Simulation summary

According to BEEF-vdW, Gd substituting for In in zinc-blende InSb (F-43m) (25% Gd) has a total magnetic moment per cell of 7 μ_B and a largest local magnetic moment (spin contribution) of 6.786 μ_B. At the MACE-MPA-0 (machine-learned potential) level, Ag2HgGeSe3Te (Cm) shows a G_VRH of 11.29 GPa, a Young's modulus E in the Hill approximation of 30.77 GPa, a νH of 0.363, a longitudinal wave speed cL in a polycrystal of 2.931 km/s, a shear sound speed (polycrystalline) of 1.360 km/s and a Debye temperature ΘD from the average sound velocity of 148.4 K. At the HSEsol level, a neutral Te vacancy (next to 3 Sb) in a sheet of ScSbSe2Te (30-atom cell) shows a computed maximum gap around the Fermi energy of 0.641 eV and a computed energy gap between occupied and unoccupied states of 0.641 eV. At the r²SCAN level, Al₃In₂P₃Sb₂ (Imm2, #44) shows a mean interatomic distance between aluminum and its 4 nearest neighbouring atoms of 2.520 Å. At the optPBE-vdW level, the (001) surface of alpha-TeVO4 (P21/c) (12.1 Å film) (remark: doubtful: it includes the strain energy of another functional's geometry) shows a surface energy of 0.59 J/m². At the PBEsol+SOC level, the point defect Al(V) in tantalum vanadium oxide (TaVO₅) (Pnma, #62) (on 1 of 4 sublattice sites) shows a total magnetic moment per cell of 1.908 μ_B, a largest local magnetic moment (spin contribution) of 0.217 μ_B and a maximum absolute local orbital moment of 0.002 μ_B. At the LDA level, the point defect Sn(In) (site 7 of 8) in In₈P₄As₃Sb (Cm, #8) (on 1 of 16 sublattice sites) (remark: doubtful: it includes the strain energy of another functional's geometry) shows a substitution energy of 0.88 eV. According to PET-MAD-S 1.6 (machine-learned potential), the point defect Mo(Ir)[0] in Zr-Ti-Mo-Ir compound ZrTiMoIr (F-43m, #216) (32-site supercell, all Δμ = 0 relative to the elemental phases) has an E_f of 2.62 eV. According to r²SCAN, Au8AgIn2 (Immm) has a density of states N(E) averaged over approximately EF ± 0.4 eV of 0.312 states/eV per atom. At the r²SCAN level, the Ca-Sc-Au compound CaScAu₄ (P4/mmm, #123) shows a unit-cell edge length a of 3.626 Å, a cell length c of 8.981 Å, a volumetric mass density of 12.28 g/cc, a mean distance to the closest neighbouring atom of 2.901 Å and a minimum distance between any two atoms of 2.830 Å. At the HSE06 level, a neutral Se interstitial in Cd8Se5Te3 (P3m1) (48-atom cell, from the pure elements) shows an E_f of 1.36 eV. In the lab, undoped MgGeP2 (sphalerite, F-43m) shows a band gap of 2.0 eV. At the HSE06 level, Ni substituting for Ge in MgGeP2 (I-42d) (1 in 8) (remark: doubtful: a hybrid seldom loses a moment, so this one has probably kept a false state from its start) shows a computed maximum gap around the Fermi energy of 0.989 eV, a computed energy gap between occupied and unoccupied states of 0.000 eV, a total magnetic moment per cell of 0.000 μ_B and a largest local magnetic moment (spin contribution) of 0.003 μ_B. According to PBEsol+SOC, the point defect Be(Li) in antifluorite Li₂O (on 1 of 32 sublattice sites) (remark: doubtful: the moment doesn't fit the electron count, so bands are partly filled on this k-mesh) has a total magnetic moment per cell of 0.702 μ_B and a largest local magnetic moment (spin contribution) of 0.007 μ_B. At the HSE03 level, the (10-10) face of Pd-Ag-Sn compound PdAgSn₂ (P-3m1, #164) (d_slab = 10.8 Å) shows a computed E_gap of 0.00 eV. At the AM05 level, famatinite (Cu₃SbS₄) (remark: doubtful: the average over energy may be far from the value at the Fermi level itself, and can even change the other way) shows a density of states N(E) averaged over approximately EF ± 0.4 eV of 0.287 states/eV per atom. According to r²SCAN, Cs3Rb2I5 (C2/m) has an average volume per atom of 55.6 Å³/atom. At the r²SCAN level, the point defect Nᵢ[0] in Pt-Au compound PtAu₁₅ (P-6m2, #187) (Au-rich environment, 32 atoms per supercell) shows an E_f of 3.73 eV. At the GGA-PBEsol level, indium gallium aluminum antimonide (InGaAlSb₃) (P3m1, #156) shows a bulk modulus B0 of 48 GPa. According to optB88-vdW, the point defect Hf(Mg)[0] in Mg-Sc-Hf compound MgSc₂Hf (P4/mmm, #123) (48-site supercell, all Δμ = 0 relative to the elemental phases) (remark: doubtful: it includes the strain energy of another functional's geometry) has an E_f of 1.15 eV. At the WC level, the (10-11) face of Au-Cu compound Au₃Cu (P6₃/mmc, #194) (d_slab = 10.1 Å) shows a workfunction of 4.70 eV. According to TM, the point defect Re(Cu) in stannite Cu₂ZnSiTe₄ (on 1 of 10 sublattice sites) (remark: doubtful: it includes the strain energy of another functional's geometry) has a substitution energy of 3.94 eV. According to AM05, the point defect Ni(Cu) in Cu-Sn compound Cu₃Sn (P6₃/mmc, #194) (on 1 of 18 sublattice sites) has a density of states N(E) averaged over approximately EF ± 0.4 eV of 0.298 states/eV per atom. According to GGA-PBEsol, the Ru-Ni-Al compound Ru₃NiAl₄ (Pmmm, #47) has a density of states N(E) averaged over approximately EF ± 0.4 eV of 0.558 states/eV per atom. According to GGA-PBEsol, MnW2B4 (Immm) has a net magnetic moment μ of 0.25 Bohr magnetons per atom.